Simulation summary

Within r2SCAN, ordered Ga$_{0.5}$Al$_{0.5}$As (space group P3m1) ((0001) biaxial strain, ε = +0.5%) is found to have a wavenumber of the lowest-lying optical phonon at the Brillouin zone centre (negative if imaginary) of 65.01 cm⁻¹, an average lattice thermal conductivity at 300 K of 43.26 W/m-K, a phonon thermal conductivity perpendicular to the c-axis at 300 K of 46.82 W/m-K and a mean phonon thermal conductivity κ$_{ph}$ at 300 K, excluding phonon-isotope scattering of 44.13 W/m-K. When unstrained Ga0.5Al0.5As (alloy, F-43m) is measured, the thermal conductivity is 11 W/(m K) (alloy).
Zr4P2Se3S (space group Pm) (-0.75% uniaxial strain along [100]) was studied in rVV10 (remark: doubtful), where its density of electronic states g(E) within roughly 0.2 eV on either side of the Fermi level equals 0.371 states/eV per atom.